Simulation summary

Hf6CsTe2 in #139; r2SCAN+rVV10; bulk modulus 70 GPa